Formula & System & Theory & d_Ru-O (new bond, final state) [Å] \\
\hline
hydroxylated monoclinic HfO₂(1̄11) with 2.3 terminal and 2.3 bridging OH/nm² & reaction Ru(dmbd)(CO)3 → Ru(dmbd)(CO)2* + CO (neutral ligand's displacement; dmbd = 2,3-dimethylbutadiene), cell cross-section 1.31 nm² parallel to the surface & r2SCAN+rVV10 & 2.26 \\